DFT results

Calculations on Y<sub>2</sub>WMoSn<sub>2</sub>C in Cm, #8 with DFT-LDA yield a density of states within about 0.2 eV of the Fermi energy of 0.369 states/eV per atom.